Calculated properties

PBE0@PBE run on ferroelectric lithium niobate (R3c) finished: calculated electronic band gap = 6.15 eV [experimental value: optical gap 3.78 eV]
PBEsol run on InAl3N4 (P3m1), at 10 GPa finished: atomic volume = 11.1 Å3/atom
r²SCAN run on Ru₂Th (Fd3̄m), (001) in-plane biaxial strain of +2%, no out-of-plane cell relaxation finished: mean nearest-neighbour distance = 2.876 Å, shortest Th–X distance (X in the first shell) = 3.177 Å, largest Th–ligand distance in the first coordination shell = 3.350 Å
r²SCAN+rVV10 run on GaInSe₂ (R3m) finished: calculated electronic band gap = 0.74 eV